First-principles data

| Crystal | Symmetry | System | Functional | Remark | Result |
|---|---|---|---|---|---|
| SrMoF6 | C2/m, monoclinic | (100) biaxial strain, ε = +1.5% | GGA-PBEsol | - | mean density of states in a window of roughly ±0.2 eV centred on E_F 0.853 states/eV per atom; spin polarization ratio near the Fermi energy 100 %; maximum atom-resolved spin moment 1.643 μ_B; strain-induced change in total energy 1.840 meV per atom; mean biaxial stress (tension positive) 1.422 GPa |
| Sn3GeSi2 | Imm2, orthorhombic | - | PET-OMAD-S (machine-learned potential) | - | VRH shear modulus G 25.26 GPa; Young's modulus (Voigt–Reuss–Hill average) 65.65 GPa; Voigt-Reuss-Hill Poisson ratio ν_VRH 0.300; theoretical Vickers hardness (H_v, empirical model) 3.814 GPa; polycrystalline P-wave velocity 4.241 km s⁻¹; transverse sound velocity v_t of the polycrystalline aggregate 2.268 km s⁻¹ |
| MnAlPb | Pnma | - | GGA-PBEsol | - | bulk modulus B 64 GPa |
| Pt4S3Se3Te2 | P3m1, trigonal | cell parameters taken from Hf4S3Se3Te2 | WC | doubtful: the gap is so narrow that the bands may be crossed or inverted | calculated band gap 0.0 eV |